Formula & Symmetry & Method & Result \\
\hline
orthorhombic Zn$_4$Ag$_4$Ba$_3$ & Immm, No. 71 & DFT (r2SCAN) & nearest neighbours (Ag–Zn) 2.65 Å; nearest neighbours (Zn–Zn) 2.65 Å; nearest neighbours (Ba–Ag) 3.51 Å; nearest neighbours (Ba–Zn) 3.56 Å \\
rhombohedral Ni$_2$LaGe & R-3m, No. 166 & DFT (r2SCAN) & nearest neighbours (Ni–Ge) 2.40 Å; nearest neighbours (La–Ni) 2.96 Å \\
orthorhombic Bi$_5$Au$_3$Ba$_2$ & Ibam, No. 72 & r2SCAN+rVV10 & nearest neighbours (Au–Bi) 2.78 Å; nearest neighbours (Ba–Au) 3.63 Å \\
orthorhombic UY$_2$N$_3$ & Immm, No. 71 & DFT (r2SCAN) & nearest neighbours (U–N) 2.39 Å; nearest neighbours (Y–N) 2.45 Å \\
orthorhombic HfK$_2$SeS$_2$ & Cmcm, No. 63 & r2SCAN+rVV10 & nearest neighbours (Hf–Se) 2.45 Å; nearest neighbours (Hf–S) 2.50 Å; nearest neighbours (K–S) 3.19 Å \\
rhombohedral Zn$_2$Au$_4$CaSr & R-3m, No. 166 & DFT (r2SCAN) & nearest neighbours (Au–Zn) 2.67 Å; nearest neighbours (Ca–Au) 3.08 Å; nearest neighbours (Sr–Au) 3.28 Å \\
tetragonal Ag$_8$Mg & I4/mmm, No. 139 & DFT (r2SCAN) & nearest neighbours (Ag–Ag) 2.90 Å; nearest neighbours (Mg–Ag) 2.90 Å \\
monoclinic SnCd$_3$K$_2$P$_4$ & Cm, No. 8 & r2SCAN+rVV10 & nearest neighbours (Cd–P) 2.49 Å; nearest neighbours (Sn–P) 2.53 Å; nearest neighbours (K–P) 3.22 Å \\
tetragonal In$_4$Ag$_4$Ca & I4/m, No. 87 & DFT (r2SCAN) & nearest neighbours (Ag–In) 2.83 Å; nearest neighbours (Ca–Ag) 3.18 Å \\
orthorhombic Ni$_3$La$_2$P & Fmmm, No. 69 & DFT (r2SCAN) & nearest neighbours (Ni–P) 2.26 Å; nearest neighbours (La–Ni) 3.07 Å \\
orthorhombic RbAgCmTe$_3$ & Cmcm, No. 63 & r2SCAN+rVV10 & nearest neighbours (Ag–Te) 2.77 Å; nearest neighbours (Cm–Te) 3.10 Å; nearest neighbours (Rb–Te) 3.63 Å \\
Pr3Au6Sn5 & Pmmn & DFT (r2SCAN) & nearest neighbours (Au–Sn) 2.67 Å; nearest neighbours (Au–Au) 2.88 Å; nearest neighbours (Pr–Au) 3.28 Å \\